Calculated properties

CoAl3 (C2/m) was studied in DFT (r2SCAN), where its theoretical band gap equals 0.00 eV.
Within r²SCAN+U, Ba2NiPdO5 (Cmmm) is found to have a theoretical band gap of 0.00 eV.